## Cs$_{2}$AuSn (space group P$\bar{4}$2m, No. 111)
hybrid DFT (HSE06) results
theoretical smallest valence-to-conduction band separation at the same k-point: 1.20 eV

## K2AgRhF6 (space group Cc)
DFT-PBEsol results
theoretical smallest valence-to-conduction band separation at the same k-point: 1.98 eV

## Ba3Hf2ZrO9 (space group P-3m1)
hybrid DFT (HSE06) results
theoretical smallest valence-to-conduction band separation at the same k-point: 5.21 eV
theoretical fundamental gap including spin–orbit effects: 4.95 eV
ρ$_{calc}$: 7.61 g/cm^3
E$_{hull}$ (compound itself excluded from the hull): 0 meV atom⁻¹

## UO2Cl2 (space group I4/mmm)
hybrid DFT (HSE06) results
theoretical smallest valence-to-conduction band separation at the same k-point: 3.03 eV

## LiTl2IrF6 (space group P-3m1)
hybrid DFT (HSE06) results
theoretical smallest valence-to-conduction band separation at the same k-point: 3.94 eV

## scandium oxide fluoride (space group Cmcm, No. 63)
hybrid DFT (HSE06) results
theoretical smallest valence-to-conduction band separation at the same k-point: 6.53 eV

## Ca$_{3}$In$_{2}$As$_{4}$ (space group Pnnm, No. 58)
hybrid DFT (HSE06) results
theoretical smallest valence-to-conduction band separation at the same k-point: 0.86 eV

## (NS$_{2}$F$_{4}$)(AsF$_{6}$) (space group P2$_{1}$, No. 4)
DFT (r2SCAN) results
theoretical smallest valence-to-conduction band separation at the same k-point: 5.24 eV